Calculated properties

- cubic Sb2O3: r²SCAN density 5.36 g/cm3, energy relative to the most stable decomposition products -57 meV per atom, cohesive energy 4.13 eV atom⁻¹; vs experiment: density 5.5 g/cm³ (senarmontite, specific gravity of mineral); Sb2O3 (phase not stated): cohesive energy 4.14 eV per atom (heats of formation)
- Na3VO4 [Pmn21]: r²SCAN density 2.60 g/cm3, energy relative to the most stable decomposition products -82 meV per atom, cohesive energy 4.75 eV atom⁻¹; vs experiment: Na3VO4 (cubic): density 2.722 g/cm³
- Na4RhO4 [I4/m]: r²SCAN density 3.63 g/cm3, energy relative to the most stable decomposition products 18 meV per atom, cohesive energy 3.72 eV atom⁻¹
- Ga2Ti5N3 [R-3m]: r²SCAN density 5.72 g/cm3, energy relative to the most stable decomposition products 13 meV per atom, cohesive energy 5.79 eV atom⁻¹, density of states at the Fermi level 0.56 per eV per atom